Calculated properties

| compound | system | method | remark | result |
|---|---|---|---|---|
| non-crystalline In–Ga–Zn oxide with [In]:[Ga]:[Zn] = 1:4:1 | Ga atom (bonded to 4 O; 3.96 Å from the defect) at an O vacancy (charge 0; the missing O was bonded to 3 In and 1 Ga; nearest metals Ga at 1.6 Å, In at 1.8 Å, In at 2.6 Å, In at 2.7 Å and Ga at 3.2 Å) | HSE06 on r2SCAN geometries | such values missed their lab check; a learned potential made the glass | ⁷¹Ga NMR quadrupolar coupling parameter C_Q 27.5 MHz |
| non-crystalline In–Ga–Zn oxide with [In]:[Ga]:[Zn] = 1:2:1 | Ga atom (bonded to 4 O; 3.05 Å from the defect) at an O vacancy holding one H (charge +1; as H on metal; the missing O was bonded to 1 In and 2 Ga; nearest metals Ga at 1.8 Å, In at 2.3 Å, Zn at 2.8 Å, Zn at 2.8 Å and Zn at 3.1 Å) | LAK on r2SCAN geometries | such values missed their lab check; a learned potential made the glass | ⁷¹Ga NMR quadrupolar coupling parameter C_Q 8.3 MHz |
| non-crystalline In-Ga oxide of metal composition In:Ga = 1:5 | Ga atom (bonded to 4 O; 3.78 Å from the defect) at an O vacancy (charge 0; the missing O was bonded to 1 In and 2 Ga; nearest metals Ga at 1.5 Å, In at 1.8 Å, Ga at 2.3 Å, Ga at 3.2 Å and Ga at 3.4 Å) | r²SCAN | such values missed their lab check; a learned potential made the glass | ⁷¹Ga NMR quadrupolar coupling parameter C_Q -21.2 MHz; asymmetry parameter η of the electric field gradient tensor 0.66 |
| Ga2O3 in the amorphous phase | Ga atom (bonded to 5 O; 3.61 Å from the defect) at an O vacancy with one H 3.0 Å away (charge -1; as H on metal; the missing O was bonded to 3 Ga; the metals nearest to the vacant site are Ga at 1.0 Å, Ga at 1.8 Å, Ga at 2.5 Å, Ga at 3.0 Å and Ga at 3.2 Å) | HSE06 on r2SCAN geometries | such values missed their lab check; a learned potential made the glass; metals trap two of the electrons; includes a lasting rearrangement of the glass | ⁷¹Ga NMR quadrupolar coupling parameter C_Q -19.5 MHz |